DFT results

Crystal  Space group  System  Functional  Electronic DOS in a window of about ±0.4 eV centered on the Fermi energy [states/eV per atom]
InB3N4  P3m1  neutral B interstitial, calculated in a cell of 32 atoms  GGA-PBEsol  0.207
MgNiSi  P4/nmm  neutral Ni antisite on the Mg site, calculated in a cell of 48 atoms  optB86b-vdW  0.539